Relaxed structures from a DFT study of Ru substituting for Si at the Σ11 (113)[1-10] symmetric tilt grain boundary in fluorite NiSi2

They can include metastable forms and reference structures, such as a clean host or a free molecule. Learned potentials proposed many of the starting structures, and made any amorphous part.

A periodic cell (Ni32RuSi63), relaxed in r2SCAN:
96
Lattice="10.7722 0 0 0 10.7722 0 0 0 10.7722" pbc="T T T"
Ni 10.762 0.006 0.004
Ni 2.699 2.691 0.004
Ni 5.386 5.38 0.002
Ni 8.073 8.088 0.002
Si 1.345 1.348 1.347
Si 4.21 1.343 1.345
Ru 6.731 1.347 1.345
Si 9.25 1.35 1.347
Si 6.731 3.866 1.344
Si 1.344 4.038 1.345
Si 9.443 4.06 1.332
Si 1.344 6.733 1.345
Si 4.038 6.734 1.345
Si 6.73 6.735 1.345
Si 9.422 6.733 1.345
Si 1.344 9.428 1.345
Si 4.016 9.408 1.333
Si 6.73 9.601 1.345
Si 4.019 4.06 1.359
Si 9.443 9.407 1.358
Ni 2.698 0.004 2.69
Ni 10.763 2.691 2.69
Ni 2.665 5.413 2.699
Ni 8.074 5.379 2.688
Ni 0.025 8.053 2.7
Ni 5.387 8.088 2.688
Ni 5.237 2.84 2.84
Ni 8.226 10.624 2.842
Si 6.732 1.346 3.868
Si 1.344 1.347 4.038
Si 1.336 4.039 4.037
Si 9.412 4.029 4.028
Si 1.345 6.733 4.045
Si 4.039 6.743 4.035
Si 6.73 6.733 4.036
Si 9.421 6.724 4.036
Si 1.354 9.429 4.037
Si 4.049 9.437 4.028
Si 9.443 1.336 4.058
Si 4.018 1.36 4.059
Si 3.976 4.1 4.098
Si 6.719 4.06 4.057
Si 6.741 9.407 4.057
Si 9.486 9.365 4.1
Ni 5.387 0.005 5.379
Ni 2.665 2.701 5.411
Ni 8.075 2.691 5.379
Ni 5.376 5.413 5.41
Ni 10.77 5.387 5.384
Ni 2.692 8.08 5.384
Ni 8.084 8.053 5.411
Ni 0.025 10.765 5.412
Si 1.344 1.348 6.731
Si 4.039 1.347 6.732
Si 6.731 1.349 6.733
Si 9.422 1.347 6.732
Si 1.345 4.047 6.731
Si 4.039 4.04 6.74
Si 6.73 4.037 6.731
Si 9.422 4.04 6.723
Si 1.344 6.734 6.732
Si 4.03 6.732 6.731
Si 6.729 6.734 6.731
Si 9.431 6.733 6.731
Si 1.345 9.419 6.731
Si 4.039 9.429 6.723
Si 6.73 9.427 6.732
Si 9.421 9.429 6.741
Ni 8.074 0.004 8.085
Ni 0.025 2.702 8.052
Ni 5.387 2.691 8.085
Ni 2.691 5.386 8.079
Ni 8.084 5.414 8.051
Ni 5.376 8.053 8.051
Ni 10.769 8.081 8.079
Ni 2.664 10.765 8.052
Si 1.344 1.348 9.427
Si 4.018 1.337 9.406
Si 9.443 1.361 9.405
Si 1.354 4.039 9.428
Si 4.049 4.028 9.436
Si 6.742 4.061 9.405
Si 9.484 4.101 9.363
Si 1.344 6.732 9.417
Si 4.038 6.725 9.427
Si 6.73 6.733 9.426
Si 9.421 6.744 9.427
Si 1.334 9.429 9.428
Si 3.975 9.363 9.362
Si 6.717 9.408 9.405
Si 9.412 9.438 9.436
Si 6.73 1.345 9.596
Ni 8.225 2.843 10.622
Ni 5.234 10.623 10.622
Ni 0.024 5.413 10.763
Ni 2.663 8.053 10.763

A periodic cell (Ni32RuSi63), relaxed in r2SCAN:
96
Lattice="10.7722 0 0 0 10.7722 0 0 0 10.7722" pbc="T T T"
Si 9.335 1.347 1.348
Si 1.343 1.358 1.333
Si 4.057 1.436 1.256
Si 6.731 3.948 1.348
Si 1.343 4.048 1.342
Si 4.05 4.039 1.343
Si 9.411 4.024 1.342
Si 1.332 6.72 1.345
Si 4.038 6.742 1.335
Si 6.744 6.729 1.335
Si 9.433 6.731 1.342
Si 1.352 9.429 1.335
Si 3.966 9.353 1.253
Si 6.821 9.446 1.257
Si 9.422 9.439 1.341
Ni 2.663 0.013 2.682
Ni 0.013 2.698 2.692
Ni 2.694 5.396 2.69
Ni 8.086 5.398 2.693
Ni 0.008 8.083 2.69
Ni 5.396 8.053 2.683
Ru 5.356 10.745 2.722
Ni 5.323 2.748 2.756
Ni 8.132 10.712 2.755
Si 1.353 1.36 4.041
Si 6.82 1.438 4.022
Si 9.423 1.351 4.027
Si 1.341 4.049 4.04
Si 6.737 4.038 4.028
Si 9.43 4.044 4.03
Si 1.34 6.729 4.038
Si 4.04 6.741 4.039
Si 6.744 6.742 4.039
Si 9.434 6.729 4.04
Si 1.353 9.429 4.038
Si 3.965 1.443 4.114
Si 4.012 4.053 4.066
Si 3.976 9.363 4.102
Si 6.825 9.355 4.115
Si 9.438 9.403 4.067
Ni 0.008 0.003 5.385
Ni 5.395 0.013 5.414
Ni 2.643 2.728 5.436
Ni 8.109 2.721 5.408
Ni 0 5.388 5.387
Ni 5.389 5.397 5.384
Ni 8.112 8.031 5.435
Ni 2.663 8.053 5.414
Si 1.332 1.349 6.745
Si 4.038 1.36 6.725
Si 6.744 1.359 6.735
Si 9.433 1.351 6.736
Si 6.737 4.048 6.735
Si 9.433 4.048 6.747
Si 4.039 4.05 6.737
Si 1.334 6.723 6.744
Si 4.041 6.729 6.737
Si 6.734 6.72 6.747
Si 1.34 9.428 6.739
Si 4.04 9.428 6.725
Si 6.744 9.427 6.725
Si 9.434 9.427 6.738
Si 1.326 4.056 6.753
Si 9.44 6.714 6.753
Ni 2.694 0.004 8.069
Ni 8.084 0.002 8.067
Ni 5.386 2.699 8.066
Ni 10.77 2.697 8.08
Ni 2.692 5.388 8.078
Ni 8.081 5.385 8.082
Ni 0 8.079 8.079
Ni 5.388 8.083 8.07
Si 1.343 1.352 9.417
Si 4.05 1.352 9.427
Si 9.411 1.353 9.439
Si 1.331 4.048 9.417
Si 4.051 4.045 9.421
Si 6.736 4.025 9.441
Si 9.428 4.042 9.423
Si 1.326 6.714 9.411
Si 4.038 6.73 9.417
Si 6.736 6.731 9.418
Si 9.432 6.719 9.419
Si 1.34 9.427 9.416
Si 4.012 9.401 9.414
Si 6.736 9.438 9.427
Si 9.429 9.437 9.421
Si 6.731 1.346 9.514
Ni 2.671 2.724 10.743
Ni 8.119 2.733 10.731
Ni 2.641 8.033 10.739
Ni 8.106 8.059 10.743
Ni 5.324 10.712 10.718
Ni 0.011 0.003 10.766
Ni 5.385 5.4 10.767
Ni 10.769 5.384 10.769

A periodic cell (Ni42RuSi83), relaxed in r2SCAN with the first 21 atoms held:
126
Lattice="5.7128 -6.3158 0 5.7128 6.3158 0 0 0 23.3645" pbc="T T T"
Si 3.197 -3.366 0
Si 7.006 -3.366 0
Si 5.135 -1.866 0
Si 8.944 -1.866 0
Ni 1.745 0.496 0
Ni 5.553 0.496 0
Ni 9.362 0.496 0
Si 5.102 2.95 0
Si 7.039 4.45 0
Si 3.672 -0.09 1.33
Si 7.48 -0.09 1.33
Si 11.289 -0.09 1.33
Ni 3.865 -2.356 1.942
Ni 7.674 -2.356 1.942
Ni 5.769 3.96 1.942
Ni 3.865 -2.356 21.422
Ni 7.674 -2.356 21.422
Ni 5.769 3.96 21.422
Si 3.672 -0.09 22.034
Si 7.48 -0.09 22.034
Si 11.289 -0.09 22.034
Si 1.857 1.624 2.089
Si 5.667 1.623 2.092
Si 9.48 1.622 2.091
Si 5.741 -2.877 3.065
Si 3.835 3.441 3.066
Si 7.645 3.439 3.069
Ni 5.691 -5.226 3.359
Ni 3.775 1.089 3.353
Ni 7.595 1.084 3.354
Si 3.797 -1.185 3.865
Si 7.61 -1.185 3.869
Si 5.708 5.133 3.863
Si 1.884 0.536 4.584
Si 5.69 0.538 4.565
Si 9.506 0.543 4.578
Ni 5.703 -1.712 5.148
Ni 9.521 -1.709 5.149
Ni 1.9 -1.714 5.152
Si 5.699 -4.025 5.367
Si 3.78 2.291 5.36
Si 7.601 2.291 5.359
Si 3.803 -2.28 6.346
Si 7.613 -2.302 6.324
Si 5.707 4.043 6.341
Ni 5.687 1.724 6.531
Ni 1.884 1.714 6.567
Ni 9.51 1.731 6.559
Si 1.899 -0.542 7.131
Si 5.697 -0.538 7.124
Si 9.514 -0.531 7.127
Si 5.696 -5.111 7.838
Si 7.592 1.126 7.771
Si 3.799 1.176 7.812
Ni 7.608 -1.144 8.324
Ni 3.797 -1.079 8.364
Ni 5.712 5.28 8.36
Si 5.665 2.913 8.615
Si 3.792 -3.439 8.661
Si 7.581 -3.447 8.66
Si 1.892 -1.732 9.561
Si 5.69 -1.575 9.597
Si 9.541 -1.579 9.592
Ni 7.547 2.293 9.634
Ni 3.79 2.36 9.718
Ni 5.678 -3.972 9.815
Si 7.635 0.11 10.348
Si 0.139 0.095 10.427
Si 3.726 0.128 10.424
Si 4.201 -4.449 11.697
Si 6.195 -2.791 11.684
Ni 1.945 -0.874 11.687
Ni 5.743 -0.469 11.703
Ni 9.55 -0.476 11.695
Ru 1.982 1.736 11.684
Si 7.865 3.17 11.672
Si 3.63 3.436 11.676
Si 5.763 1.838 12.153
Si 0.142 0.086 12.943
Si 3.721 0.104 12.931
Si 7.65 0.081 13.018
Ni 5.688 -3.983 13.555
Ni 3.85 2.332 13.621
Ni 7.513 2.274 13.719
Si 1.903 -1.737 13.807
Si 5.693 -1.604 13.783
Si 9.544 -1.595 13.782
Si 3.791 -3.453 14.695
Si 7.607 -3.455 14.681
Si 5.674 2.909 14.783
Ni 3.801 -1.084 14.998
Ni 7.616 -1.148 15.036
Ni 5.717 5.257 15.01
Si 5.706 -5.124 15.525
Si 7.607 1.116 15.599
Si 3.804 1.164 15.553
Si 1.905 -0.547 16.235
Si 5.704 -0.549 16.24
Si 9.521 -0.539 16.24
Ni 1.895 1.711 16.785
Ni 5.692 1.715 16.827
Ni 9.517 1.722 16.801
Si 3.809 -2.29 17.018
Si 7.619 -2.309 17.039
Si 5.715 4.039 17.042
Si 5.705 -4.029 17.992
Si 3.784 2.287 18.005
Si 7.609 2.286 18.004
Ni 1.908 -1.718 18.213
Ni 5.709 -1.718 18.215
Ni 9.526 -1.714 18.216
Si 1.893 0.533 18.777
Si 5.696 0.53 18.8
Si 9.512 0.537 18.785
Si 3.803 -1.188 19.499
Si 7.613 -1.188 19.495
Si 5.713 5.131 19.503
Ni 5.698 -5.227 20.001
Ni 3.781 1.086 20.01
Ni 7.599 1.083 20.008
Si 5.741 -2.879 20.298
Si 3.837 3.438 20.301
Si 7.646 3.438 20.297
Si 1.86 1.623 21.274
Si 5.67 1.623 21.272
Si 9.482 1.624 21.271

A periodic cell (Ni42RuSi83), relaxed in r2SCAN with the first 21 atoms held:
126
Lattice="5.7128 -6.3158 0 5.7128 6.3158 0 0 0 23.3645" pbc="T T T"
Si 3.197 -3.366 0
Si 7.006 -3.366 0
Si 5.135 -1.866 0
Si 8.944 -1.866 0
Ni 1.745 0.496 0
Ni 5.553 0.496 0
Ni 9.362 0.496 0
Si 5.102 2.95 0
Si 7.039 4.45 0
Si 3.672 -0.09 1.33
Si 7.48 -0.09 1.33
Si 11.289 -0.09 1.33
Ni 3.865 -2.356 1.942
Ni 7.674 -2.356 1.942
Ni 5.769 3.96 1.942
Ni 3.865 -2.356 21.422
Ni 7.674 -2.356 21.422
Ni 5.769 3.96 21.422
Si 3.672 -0.09 22.034
Si 7.48 -0.09 22.034
Si 11.289 -0.09 22.034
Si 1.864 1.628 2.087
Si 5.672 1.627 2.081
Si 9.48 1.628 2.087
Si 5.742 -2.884 3.049
Si 3.837 3.44 3.051
Si 7.647 3.441 3.05
Ni 5.692 -5.227 3.344
Ni 3.79 1.092 3.344
Ni 7.593 1.093 3.345
Si 3.803 -1.177 3.844
Si 7.612 -1.176 3.845
Si 5.708 5.139 3.855
Si 5.697 0.531 4.548
Si 1.889 0.545 4.559
Si 9.508 0.545 4.558
Ni 1.909 -1.701 5.116
Ni 5.711 -1.72 5.109
Ni 9.514 -1.701 5.118
Si 3.793 2.304 5.338
Si 7.603 2.305 5.338
Si 5.698 -4.029 5.352
Si 3.809 -2.27 6.287
Si 7.614 -2.27 6.287
Si 5.713 4.03 6.291
Ni 1.892 1.728 6.525
Ni 5.698 1.72 6.512
Ni 9.504 1.728 6.524
Si 1.891 -0.532 7.104
Si 5.708 -0.528 7.067
Si 9.527 -0.53 7.106
Si 5.7 -5.164 7.825
Si 3.796 1.189 7.776
Si 7.605 1.19 7.775
Ni 5.71 5.196 8.242
Ni 3.831 -1.062 8.29
Ni 7.589 -1.059 8.29
Si 3.801 -3.391 8.55
Si 7.611 -3.389 8.552
Si 5.706 2.818 8.567
Si 1.951 -1.534 9.542
Si 9.466 -1.533 9.541
Si 5.708 -1.531 9.602
Ni 5.707 -3.858 9.651
Ni 3.718 2.345 9.698
Ni 7.695 2.345 9.698
Si 3.824 0.091 10.358
Si 7.592 0.09 10.36
Ru 5.708 3.876 10.663
Si 1.806 1.742 10.993
Si 9.608 1.744 10.993
Si 5.711 -2.945 11.694
Ni 1.97 -0.548 11.71
Ni 9.444 -0.549 11.71
Ni 5.706 -0.39 11.726
Si 3.562 3.389 11.741
Si 7.852 3.389 11.742
Si 5.703 1.982 12.251
Si 5.708 -6.213 12.885
Si 3.785 0.116 13.028
Si 7.627 0.115 13.028
Ni 5.701 -3.904 13.693
Ni 3.837 2.348 13.706
Ni 7.569 2.347 13.705
Si 1.907 -1.588 13.833
Si 5.706 -1.572 13.798
Si 9.505 -1.587 13.832
Si 3.792 -3.417 14.774
Si 7.611 -3.419 14.773
Si 5.703 2.919 14.803
Ni 3.811 -1.068 15.074
Ni 7.602 -1.071 15.075
Ni 5.707 5.242 15.052
Si 5.7 -5.13 15.547
Si 3.79 1.181 15.611
Si 7.611 1.18 15.61
Si 1.894 -0.522 16.27
Si 5.706 -0.522 16.284
Si 9.518 -0.523 16.27
Ni 1.881 1.724 16.855
Ni 5.697 1.739 16.855
Ni 9.513 1.725 16.855
Si 3.814 -2.283 17.061
Si 7.607 -2.285 17.061
Si 5.71 4.055 17.066
Si 5.697 -4.014 18.028
Si 3.788 2.301 18.029
Si 7.606 2.299 18.03
Ni 1.906 -1.708 18.239
Ni 9.515 -1.707 18.239
Ni 5.711 -1.704 18.251
Si 1.889 0.539 18.813
Si 5.698 0.541 18.818
Si 9.507 0.54 18.813
Si 3.803 -1.176 19.512
Si 7.611 -1.176 19.513
Si 5.706 5.138 19.511
Ni 5.692 -5.228 20.027
Ni 3.786 1.092 20.026
Ni 7.597 1.092 20.027
Si 5.742 -2.878 20.314
Si 3.837 3.441 20.313
Si 7.647 3.441 20.313
Si 1.864 1.628 21.281
Si 5.672 1.627 21.28
Si 9.481 1.628 21.281

A periodic cell (Ni42RuSi83), relaxed in r2SCAN with the first 21 atoms held:
126
Lattice="5.7128 -6.3158 0 5.7128 6.3158 0 0 0 23.3645" pbc="T T T"
Si 3.197 -3.366 0
Si 7.006 -3.366 0
Si 5.135 -1.866 0
Si 8.944 -1.866 0
Ni 1.745 0.496 0
Ni 5.553 0.496 0
Ni 9.362 0.496 0
Si 5.102 2.95 0
Si 7.039 4.45 0
Si 3.672 -0.09 1.33
Si 7.48 -0.09 1.33
Si 11.289 -0.09 1.33
Ni 3.865 -2.356 1.942
Ni 7.674 -2.356 1.942
Ni 5.769 3.96 1.942
Ni 3.865 -2.356 21.422
Ni 7.674 -2.356 21.422
Ni 5.769 3.96 21.422
Si 3.672 -0.09 22.034
Si 7.48 -0.09 22.034
Si 11.289 -0.09 22.034
Si 1.856 1.626 2.087
Si 5.668 1.627 2.088
Si 9.476 1.626 2.104
Si 5.738 -2.888 3.053
Si 7.648 3.429 3.054
Si 3.836 3.451 3.07
Ni 3.778 1.097 3.336
Ni 5.692 -5.229 3.359
Ni 7.583 1.088 3.358
Si 3.801 -1.175 3.841
Si 7.611 -1.182 3.867
Si 5.707 5.131 3.868
Si 1.894 0.543 4.575
Si 5.68 0.542 4.571
Si 9.502 0.535 4.591
Ni 1.93 -1.723 5.102
Ni 5.683 -1.721 5.1
Ni 9.518 -1.692 5.147
Si 3.787 2.317 5.337
Si 5.694 -4.03 5.373
Si 7.598 2.286 5.373
Si 3.806 -2.338 6.321
Si 7.597 -2.273 6.288
Si 5.727 4.041 6.291
Ni 1.914 1.75 6.538
Ni 5.663 1.752 6.53
Ni 9.504 1.677 6.563
Si 1.965 -0.532 7.068
Si 5.657 -0.527 7.067
Si 9.526 -0.604 7.253
Si 5.737 -5.116 7.819
Si 3.8 1.1 7.784
Si 7.555 1.197 7.8
Ni 7.462 -1.05 8.234
Ni 5.881 5.266 8.23
Ni 3.815 -1.183 8.315
Si 3.765 -3.501 8.649
Si 7.648 -3.334 8.657
Si 5.573 2.977 8.683
Si 1.926 -1.659 9.606
Si 5.721 -1.658 9.597
Ru 9.541 -1.668 9.6
Ni 3.693 2.085 9.748
Ni 7.505 2.32 9.734
Ni 5.677 -3.997 9.764
Si 7.827 0.008 10.327
Si 11.339 -0.043 10.33
Si 3.87 -0.059 10.375
Si 6.193 1.822 11.638
Si 4.311 3.422 11.572
Si 4.353 -4.418 11.716
Si 6.302 -2.942 11.687
Ni 1.963 -0.555 11.709
Ni 5.833 -0.54 11.694
Si 2.414 1.803 11.708
Si 8.138 3.327 11.687
Ni 9.593 -0.389 11.886
Si 0.106 0.105 13.044
Si 3.892 0.053 13.005
Si 7.67 0.123 13.045
Ni 3.771 2.355 13.596
Ni 5.672 -3.941 13.654
Ni 7.507 2.362 13.653
Si 1.902 -1.638 13.796
Si 5.746 -1.621 13.793
Si 9.554 -1.632 13.816
Si 3.758 -3.435 14.737
Si 7.605 -3.417 14.744
Si 5.654 2.915 14.765
Ni 3.812 -1.091 15.038
Ni 7.624 -1.085 15.069
Ni 5.727 5.244 15.087
Si 3.8 1.184 15.533
Si 5.703 -5.123 15.558
Si 7.602 1.183 15.554
Si 1.917 -0.53 16.269
Si 5.707 -0.536 16.262
Si 9.522 -0.525 16.263
Ni 1.897 1.727 16.823
Ni 5.691 1.721 16.828
Ni 9.5 1.729 16.829
Si 3.81 -2.284 17.041
Si 7.62 -2.286 17.055
Si 5.717 4.03 17.062
Si 5.697 -4.021 18.009
Si 3.792 2.296 18.017
Si 7.597 2.295 18.015
Ni 1.912 -1.713 18.239
Ni 5.712 -1.714 18.235
Ni 9.524 -1.71 18.234
Si 1.889 0.539 18.794
Si 5.692 0.537 18.797
Si 9.502 0.54 18.794
Si 3.807 -1.181 19.508
Si 7.613 -1.181 19.505
Si 5.712 5.136 19.507
Ni 5.688 -5.227 20.014
Ni 3.783 1.089 20.018
Ni 7.59 1.088 20.017
Si 5.742 -2.879 20.306
Si 3.837 3.438 20.307
Si 7.647 3.437 20.308
Si 1.859 1.625 21.276
Si 5.668 1.626 21.277
Si 9.476 1.627 21.275

A periodic cell (Ni42RuSi83), relaxed in r2SCAN with the first 21 atoms held:
126
Lattice="5.7128 -6.3158 0 5.7128 6.3158 0 0 0 23.3645" pbc="T T T"
Si 3.197 -3.366 0
Si 7.006 -3.366 0
Si 5.135 -1.866 0
Si 8.944 -1.866 0
Ni 1.745 0.496 0
Ni 5.553 0.496 0
Ni 9.362 0.496 0
Si 5.102 2.95 0
Si 7.039 4.45 0
Si 3.672 -0.09 1.33
Si 7.48 -0.09 1.33
Si 11.289 -0.09 1.33
Ni 3.865 -2.356 1.942
Ni 7.674 -2.356 1.942
Ni 5.769 3.96 1.942
Ni 3.865 -2.356 21.422
Ni 7.674 -2.356 21.422
Ni 5.769 3.96 21.422
Si 3.672 -0.09 22.034
Si 7.48 -0.09 22.034
Si 11.289 -0.09 22.034
Si 1.858 1.625 2.089
Si 5.659 1.624 2.09
Si 9.474 1.625 2.091
Si 5.74 -2.88 3.059
Si 3.833 3.439 3.063
Si 7.644 3.438 3.058
Ni 5.687 -5.231 3.347
Ni 7.581 1.087 3.346
Ni 3.773 1.091 3.36
Si 3.798 -1.181 3.857
Si 7.604 -1.184 3.863
Si 5.699 5.133 3.862
Si 1.874 0.543 4.582
Si 5.684 0.538 4.571
Si 9.496 0.532 4.561
Ni 1.9 -1.711 5.133
Ni 5.705 -1.712 5.132
Ni 9.505 -1.713 5.141
Si 7.581 2.293 5.349
Si 5.686 -4.023 5.35
Si 3.764 2.295 5.366
Si 3.803 -2.286 6.312
Si 7.603 -2.289 6.338
Si 5.7 4.043 6.309
Ni 5.673 1.734 6.541
Ni 9.493 1.709 6.516
Ni 1.859 1.727 6.566
Si 9.497 -0.553 7.142
Si 1.885 -0.528 7.104
Si 5.704 -0.532 7.107
Si 5.661 -5.121 7.84
Si 7.592 1.149 7.767
Si 3.771 1.198 7.817
Ni 3.807 -1.06 8.311
Ni 7.601 -1.105 8.33
Ni 5.697 5.227 8.315
Si 3.73 -3.415 8.575
Si 5.603 2.914 8.616
Si 7.563 -3.44 8.688
Si 1.909 -1.61 9.527
Si 5.71 -1.605 9.592
Ni 7.507 2.345 9.637
Ni 5.554 -3.93 9.75
Si 9.52 -1.654 9.693
Ni 3.77 2.304 9.796
Si 5.739 -6.209 10.327
Si 3.844 0.055 10.372
Si 7.663 0.128 10.354
Si 5.66 2.001 11.168
Si 7.856 3.353 11.596
Si 6.209 -2.95 11.682
Ni 1.944 -0.521 11.651
Ni 5.786 -0.444 11.654
Ni 9.579 -0.363 11.655
Si 2.491 1.964 11.723
Si 4.146 -4.384 11.829
Ru 5.799 3.999 12.709
Si 5.777 -6.157 12.969
Si 3.875 0.076 12.996
Si 7.664 0.121 12.991
Ni 5.634 -3.931 13.648
Ni 3.807 2.325 13.591
Si 9.382 -1.651 13.669
Ni 7.699 2.366 13.673
Si 2.042 -1.589 13.834
Si 5.743 -1.586 13.752
Si 7.628 -3.432 14.693
Si 3.814 -3.394 14.808
Si 5.714 2.831 14.773
Ni 7.605 -1.093 15.049
Ni 3.868 -1.054 15.07
Ni 5.719 5.256 15.056
Si 5.706 -5.132 15.545
Si 3.832 1.204 15.54
Si 7.637 1.168 15.556
Si 9.528 -0.554 16.216
Si 1.915 -0.532 16.243
Si 5.742 -0.526 16.283
Ni 1.908 1.721 16.798
Ni 5.73 1.725 16.833
Ni 9.519 1.713 16.843
Si 7.626 -2.292 17.032
Si 5.726 4.042 17.031
Si 3.827 -2.282 17.062
Si 5.72 -4.032 18.009
Si 3.807 2.293 17.997
Si 7.619 2.295 18.023
Ni 1.917 -1.704 18.224
Ni 5.726 -1.723 18.24
Ni 9.528 -1.713 18.219
Si 1.899 0.545 18.784
Si 5.713 0.531 18.801
Si 9.515 0.532 18.799
Si 3.813 -1.18 19.508
Si 7.625 -1.185 19.503
Si 5.714 5.133 19.497
Ni 5.703 -5.23 20.015
Ni 3.797 1.091 20.004
Ni 7.601 1.086 20.024
Si 5.746 -2.882 20.308
Si 3.839 3.44 20.297
Si 7.648 3.441 20.301
Si 1.87 1.626 21.272
Si 5.674 1.625 21.276
Si 9.487 1.626 21.273

A periodic cell (Ni42RuSi83), relaxed in r2SCAN with the first 21 atoms held:
126
Lattice="5.7128 -6.3158 0 5.7128 6.3158 0 0 0 23.3645" pbc="T T T"
Si 3.197 -3.366 0
Si 7.006 -3.366 0
Si 5.135 -1.866 0
Si 8.944 -1.866 0
Ni 1.745 0.496 0
Ni 5.553 0.496 0
Ni 9.362 0.496 0
Si 5.102 2.95 0
Si 7.039 4.45 0
Si 3.672 -0.09 1.33
Si 7.48 -0.09 1.33
Si 11.289 -0.09 1.33
Ni 3.865 -2.356 1.942
Ni 7.674 -2.356 1.942
Ni 5.769 3.96 1.942
Ni 3.865 -2.356 21.422
Ni 7.674 -2.356 21.422
Ni 5.769 3.96 21.422
Si 3.672 -0.09 22.034
Si 7.48 -0.09 22.034
Si 11.289 -0.09 22.034
Si 1.863 1.626 2.09
Si 5.669 1.625 2.095
Si 9.494 1.625 2.095
Si 7.649 3.417 3.037
Si 5.747 -2.876 3.066
Si 3.837 3.441 3.065
Ni 7.604 1.066 3.335
Ni 5.706 -5.221 3.373
Ni 3.78 1.094 3.361
Si 3.821 -1.182 3.854
Si 7.627 -1.204 3.89
Si 5.715 5.134 3.854
Si 1.897 0.527 4.592
Si 5.707 0.534 4.558
Si 9.512 0.535 4.573
Ni 1.92 -1.747 5.092
Ni 5.72 -1.71 5.127
Ni 9.544 -1.714 5.134
Si 7.623 2.279 5.321
Si 5.738 -4.013 5.394
Si 3.793 2.295 5.378
Si 3.825 -2.279 6.315
Si 5.732 4.038 6.315
Si 7.635 -2.322 6.384
Ni 5.749 1.727 6.503
Ni 9.499 1.742 6.519
Ni 1.912 1.679 6.57
Si 1.922 -0.591 7.022
Si 5.755 -0.546 7.113
Si 9.538 -0.525 7.112
Si 5.665 -5.071 7.802
Si 3.888 1.218 7.769
Si 7.623 1.173 7.793
Ni 3.871 -1.124 8.316
Ni 7.654 -1.057 8.335
Ni 5.709 5.214 8.315
Si 3.792 -3.456 8.632
Si 5.681 2.875 8.606
Ru 1.939 0.507 9.186
Si 1.942 -1.806 9.584
Si 5.792 -1.673 9.561
Si 9.528 -1.638 9.582
Ni 3.781 2.343 9.719
Ni 7.538 2.277 9.738
Ni 5.618 -4.01 9.794
Si 4.044 0.048 10.384
Si 7.71 0.047 10.362
Si 11.355 0.052 10.4
Si 2.373 1.885 11.515
Si 4.355 -4.455 11.713
Si 6.268 -2.894 11.674
Ni 2.028 -0.512 11.697
Ni 5.848 -0.486 11.72
Ni 9.589 -0.511 11.734
Si 6.239 1.877 11.677
Si 4.331 3.351 11.675
Si 8.203 3.35 11.681
Si 0.091 0.089 13.019
Si 3.885 0.103 13
Si 7.702 0.107 13.039
Ni 5.638 -3.954 13.627
Ni 3.675 2.343 13.607
Ni 7.513 2.373 13.633
Si 1.91 -1.621 13.772
Si 5.715 -1.614 13.79
Si 9.514 -1.645 13.787
Si 3.746 -3.431 14.742
Si 5.623 2.881 14.732
Si 7.547 -3.42 14.761
Ni 3.794 -1.083 15.029
Ni 7.604 -1.076 15.048
Ni 5.697 5.231 15.027
Si 5.681 -5.132 15.548
Si 3.762 1.185 15.533
Si 7.581 1.195 15.547
Si 1.884 -0.536 16.252
Si 5.689 -0.529 16.255
Si 9.504 -0.529 16.256
Ni 1.866 1.718 16.83
Ni 5.664 1.724 16.813
Ni 9.484 1.722 16.823
Si 3.797 -2.284 17.034
Si 7.606 -2.286 17.045
Si 5.701 4.031 17.032
Si 5.675 -4.024 18.014
Si 3.771 2.291 18.015
Si 7.576 2.291 18.009
Ni 1.894 -1.716 18.223
Ni 5.702 -1.712 18.224
Ni 9.515 -1.714 18.224
Si 1.876 0.534 18.796
Si 5.681 0.541 18.788
Si 9.493 0.538 18.792
Si 3.794 -1.183 19.502
Si 7.605 -1.182 19.502
Si 5.702 5.132 19.502
Ni 5.679 -5.23 20.016
Ni 3.774 1.085 20.017
Ni 7.581 1.086 20.012
Si 5.738 -2.879 20.303
Si 3.834 3.436 20.302
Si 7.642 3.437 20.302
Si 1.853 1.624 21.274
Si 5.662 1.625 21.275
Si 9.469 1.624 21.274
